IGZO (P2/m), In monovacancy (V_In), Ga and Zn ordered in rows, charge -1, spin 1, on the In site with 6 O at a mean 2.19 Å, about C2h symmetry; PBEsol on HSE06 geometries (remark: this charge is never the stable one); integrated spin density summed over all Ga sites: -0.01 electrons; integrated spin density summed over all In sites: -0.02 electrons; integrated spin density summed over all O sites: 1.90 electrons; integrated spin density summed over all Zn sites: 0.13 electrons
α-gallium(III) nitride, vacancy–H defect pair (V_N–Hᵢ), q = +1, S = 1/2, approximate Cs symmetry; PBEsol on HSE06 geometries (remark: this charge is never the stable one); integrated spin density summed over all Ga sites: 0.50 electrons; integrated spin density summed over all H sites: 0.15 electrons; integrated spin density summed over all N sites: 0.35 electrons